Computed values

According to r2SCAN, NbWS2Se2 in P-6m2, #187 ((0001) in-plane biaxial strain of +1%) has a computed band gap of 0.00 eV.